Task: estimate the r2SCAN+rVV10 result for C$_4$H$_{14}$F$_2$N$_2$O$_{10}$P$_2$U$_2$ in #2.
Answer: mean atoms-in-molecules (AIM) charge on F -0.77 e

Task: estimate the DFT (r2SCAN) result for Hf4ZrCu in P4/mmm.
Answer: mean atoms-in-molecules (AIM) charge on Hf 0.34 e, mean atoms-in-molecules (AIM) charge on Zr 0.14 e and mean atoms-in-molecules (AIM) charge on Cu -1.25 e

Task: estimate the DFT (r2SCAN) result for Ca$_6$Mg$_5$Ga in #71.
Answer: mean atoms-in-molecules (AIM) charge on Ca 1.22 e, mean atoms-in-molecules (AIM) charge on Mg -1.03 e and mean atoms-in-molecules (AIM) charge on Ga -2.14 e

Q: What does r2SCAN+rVV10 give for SrZrBi in #129?
A: The mean atoms-in-molecules (AIM) charge on Sr is 1.30 e, the mean atoms-in-molecules (AIM) charge on Zr is 0.53 e and the mean atoms-in-molecules (AIM) charge on Bi is -1.83 e.

Q: What does r2SCAN+rVV10 give for Na3Ca2TaSe6 in C2/m?
A: The mean atoms-in-molecules (AIM) charge on Na is 0.86 e, the mean atoms-in-molecules (AIM) charge on Ca is 1.47 e, the mean atoms-in-molecules (AIM) charge on Ta is 2.07 e and the mean atoms-in-molecules (AIM) charge on Se is -1.26 e.

Q: What does DFT (r2SCAN) give for CaPdZn$_2$ in #63?
A: The mean atoms-in-molecules (AIM) charge on Ca is 1.38 e, the mean atoms-in-molecules (AIM) charge on Pd is -1.07 e and the mean atoms-in-molecules (AIM) charge on Zn is -0.15 e.

Task: estimate the DFT (r2SCAN) result for Sr$_2$Au$_2$Pb in #65.
Answer: mean atoms-in-molecules (AIM) charge on Sr 1.39 e, mean atoms-in-molecules (AIM) charge on Au -0.95 e and mean atoms-in-molecules (AIM) charge on Pb -0.88 e

Task: estimate the r2SCAN+rVV10 result for C7H6MnN4O2 in P21/c.
Answer: mean atoms-in-molecules (AIM) charge on Mn 1.57 e, mean atoms-in-molecules (AIM) charge on C 0.27 e, mean atoms-in-molecules (AIM) charge on O -1.30 e, mean atoms-in-molecules (AIM) charge on N -0.51 e and mean atoms-in-molecules (AIM) charge on H 0.20 e

Q: What does DFT (r2SCAN) give for Ta2RhSi2 in C2/m?
A: The mean atoms-in-molecules (AIM) charge on Ta is 1.13 e, the mean atoms-in-molecules (AIM) charge on Rh is -1.45 e and the mean atoms-in-molecules (AIM) charge on Si is -0.41 e.

Task: estimate the DFT (r2SCAN) result for BiCrS$_2$ in #13.
Answer: mean atoms-in-molecules (AIM) charge on Bi 0.49 e, mean atoms-in-molecules (AIM) charge on Cr 1.42 e and mean atoms-in-molecules (AIM) charge on S -0.95 e

Task: estimate the DFT (r2SCAN) result for CsPdH$_2$ in #63.
Answer: mean atoms-in-molecules (AIM) charge on Cs 0.77 e, mean atoms-in-molecules (AIM) charge on Pd -0.15 e and mean atoms-in-molecules (AIM) charge on H -0.31 e

Task: estimate the r2SCAN+U result for NdCu3Fe4O12 in Im-3.
Answer: mean atoms-in-molecules (AIM) charge on Nd 2.21 e, mean atoms-in-molecules (AIM) charge on Cu 1.28 e, mean atoms-in-molecules (AIM) charge on Fe 1.93 e and mean atoms-in-molecules (AIM) charge on O -1.15 e

Q: What does DFT (r2SCAN) give for FePt$_3$O$_8$ in #186?
A: The mean atoms-in-molecules (AIM) charge on Fe is 1.86 e, the mean atoms-in-molecules (AIM) charge on Pt is 1.68 e and the mean atoms-in-molecules (AIM) charge on O is -0.86 e.

Q: What does r2SCAN+rVV10 give for BiBa$_{4}$AsI$_{2}$ in P2/m?
A: The mean atoms-in-molecules (AIM) charge on Ba is 1.34 e, the mean atoms-in-molecules (AIM) charge on Bi is -1.79 e, the mean atoms-in-molecules (AIM) charge on As is -1.90 e and the mean atoms-in-molecules (AIM) charge on I is -0.84 e.

Task: estimate the DFT (r2SCAN) result for Zr$_5$Ga$_2$Sb$_2$ in #64.
Answer: mean atoms-in-molecules (AIM) charge on Zr 1.27 e, mean atoms-in-molecules (AIM) charge on Ga -1.57 e and mean atoms-in-molecules (AIM) charge on Sb -1.60 e

Task: estimate the DFT (r2SCAN) result for LiYb$_2$InGe$_2$ in #62.
Answer: mean atoms-in-molecules (AIM) charge on Li 0.85 e, mean atoms-in-molecules (AIM) charge on Yb 1.31 e, mean atoms-in-molecules (AIM) charge on In -0.13 e and mean atoms-in-molecules (AIM) charge on Ge -1.66 e